DFT results

1. Cu3AsS4 (space group P-43m), Cd substitutional on Cu (CdCu), 1 out of 12: DFT-r2SCAN electronic density of states near the Fermi level (within about 0.4 eV) 0.295 states/eV per atom
2. CoPt6Sn (space group P4/mmm), neutral Sn vacancy (VSn), 32 atoms per supercell: DFT-r2SCAN electronic density of states near the Fermi level (within about 0.4 eV) 0.762 states/eV per atom, total spin magnetic moment of the cell 0.000 μB, maximum local spin moment 2.424 μB
3. Ti5MnRh6 (space group P2/m), neutral Ti vacancy (VTi) (next to 8 Rh and 4 Ti), 24 atoms per supercell: DFT-HSE06 electronic density of states near the Fermi level (within about 0.4 eV) 0.440 states/eV per atom, electron spin polarization in an energy window around EF 2.05 %, total spin magnetic moment of the cell 9.947 μB, maximum local spin moment 4.354 μB
4. CaAgAl3 (space group I4mm): v2-sregTM electronic density of states near the Fermi level (within about 0.4 eV) 0.358 states/eV per atom
5. GaAl3N2As2 (space group P3m1), Ge substitutional on As (GeAs) (next to 4 Al), 1 out of 8: MS2 electronic density of states near the Fermi level (within about 0.4 eV) 0.126 states/eV per atom
6. TaW4MoN6 (space group P3m1), neutral W vacancy (VW) (site 1 of 4), 48 atoms per supercell: DFT-PBEsol electronic density of states near the Fermi level (within about 0.4 eV) 0.572 states/eV per atom
7. In3Ga3N5As (space group Cm), C substitutional on N (CN) (site 4 of 5), 1 out of 15: DFT-r2SCAN electronic density of states near the Fermi level (within about 0.4 eV) 0.037 states/eV per atom
8. Au4Zn3In (space group P4/mmm): DFT-PBEsol electronic density of states near the Fermi level (within about 0.4 eV) 0.242 states/eV per atom